Simulation summary

Crystal	Case	Method	Remark	Initial-state O 1s core-level shift (CLS) from the mean O binding energy in the defect-free film [eV]	Initial-state ΔBE(O 1s) vs. the same atom without the defect [eV]
amorphous InGaO_x (In/Ga = 1/2)	O atom (bonded to 1 In and 2 Ga; 2.35 Å from the defect) at an O vacancy holding two H (charge 0; as two H on metals; the missing O was bonded to 1 In and 2 Ga; nearest metals Ga at 2.0 Å, Ga at 2.2 Å, In at 2.3 Å, Ga at 2.8 Å and Ga at 3.5 Å)	r2SCAN meta-GGA	not checked against measurements; a learned potential made the glass; with the core hole its sign may differ	-0.50	0.05